Computed values

| Crystal | Symmetry | System | Functional | Remark | Result |
|---|---|---|---|---|---|
| Lu5Ge3C | P63/mcm | neutral Ge-on-C antisite, 36-atom cell | HSE06 | - | D(E) averaged from about 0.4 eV below to about 0.4 eV above E_F 0.316 states/eV per atom |
| HfNi4Pt | F-43m, No. 216 | cobalt incorporated on the platinum sublattice, 1/4 substitution | r2SCAN | - | lattice constant a 6.692 Å; ⟨d_NN⟩ (dopant site, 16-fold coordination) 2.786 Å |
| Al3Ru2Zn | P4/mmm, No. 123 | silver incorporated on the zinc sublattice, 1/4 substitution | PBEsol | doubtful | D(E) averaged from about 0.4 eV below to about 0.4 eV above E_F 0.326 states/eV per atom |
| CaNiIn2 | - | (001) film, about 8 Å thick, with Sn for the outermost In | vdW-DF3-opt2 | - | calculated band gap 0.00 eV |